1. a-HfO2 (OH coverage 6.7 nm⁻²) after Ru(dmbd)(CO)3(g) → Ru(dmbd)(CO)2(ads) + CO(g), reaction Ru(dmbd)(CO)2* + H2 → Ru(dmbd)(CO)(H2)* + CO, at a gas pressure of 10 Pa, in a 1.19 nm² simulation cell: transition-state theory on HSE06-D3(BJ)//r2SCAN+rVV10 (remark: not checked against measurements; one patch of a glass that a learned potential made; the ligand could probably leave far faster unaided; the precursor's own reaction is doubtful; with estimated vibrations) log10 of the net rate per site in s⁻¹ at 150 °C, ignoring competing reactions -15.7, log10 of the net rate per site in s⁻¹ at 250 °C, ignoring competing reactions -11.9, log10 of the net rate per site in s⁻¹ at 350 °C, ignoring competing reactions -9.2, log10 of the net rate per site in s⁻¹ at 450 °C, ignoring competing reactions -7.3
2. TiN(111) ending in a complete oxygen layer at the would-be nitrogen sites, with every third O atom bonded to H, reaction O-H* + WCl5 → O-WCl4* + HCl, 0.93 nm² surface unit cell: RPBE//r2SCAN+rVV10 (remark: not checked against measurements; other bonds change too) reaction energy from the separated reactants to the adsorbed products 0.95 eV, reaction energy from the separated reactants to the separated products 0.60 eV, product desorption energy -0.35 eV
3. Cu(111) (clean surface), reaction TiI4 → TiI3* + I* at a full inhibitor layer of butanethiol (bound by BuSH → C4H9S* + ½ H2; 6.1 per nm²), less one molecule per cell,, 1.48 nm² surface unit cell: rev-vdW-DF2//r2SCAN+rVV10 (remark: not checked against measurements; includes a rearrangement of the surface; other bonds change too; the inhibitors move aside, over an unknown barrier) reaction energy from the separated reactants to the adsorbed products -0.05 eV
4. W(110) (clean surface), Si2Cl6 adsorbed on a full inhibitor layer of butanethiol (bound by BuSH → C4H9S* + ½ H2; 6.1 per nm²), at a gas pressure of 10 Pa, in a 1.48 nm² simulation cell: transition-state theory on rev-vdW-DF2//r2SCAN+rVV10 (remark: not checked against measurements; with estimated vibrations) log10 of the equilibrium fractional coverage by the intact molecule at 400 °C, ignoring reactions -11.6
5. amorphous SiO2 with 4.1 OH per nm², reaction O-[C5H10F3Si]* + MoO2Cl2 → O-MoOCl2(O[C5H10F3Si])* at a full inhibitor layer of (dimethylamino)dimethyl(3,3,3-trifluoropropyl)silane (bound by SiMe2(C2H4CF3)(NMe2) + H* → SiC5H10F3* + C2H7N; 2.1 per nm²), 1.45 nm² cell: r2SCAN+rVV10 (remark: not checked against measurements; an unconfirmed saddle; one patch of a glass that a learned potential made; the slab has a lower form) energy of the transition state with respect to the separated reactants 1.29 eV, activation energy E_a referenced to the adsorbed state 1.84 eV
6. bare Ru(0001), reaction HfCp(NMe2)3 → C11H22HfN3* + H* (by C-H scission; HfCp(NMe2)3 = (cyclopentadienyl)tris(dimethylamido)hafnium) at a full inhibitor layer of benzenethiol (bound by PhSH → C6H5S* + ½ H2; 1.9 per nm²), 1.57 nm² cell: rev-vdW-DF2//r2SCAN+rVV10 (remark: not checked against measurements; the inhibitors move aside, over an unknown barrier) energy of the transition state with respect to the separated reactants 0.52 eV, activation energy E_a referenced to the adsorbed state 1.29 eV, inhibitor-induced shift in transition-state energy (inhibited minus uninhibited surface, each at its best site) 2.86 eV, reaction energy from the separated reactants to the adsorbed products -0.09 eV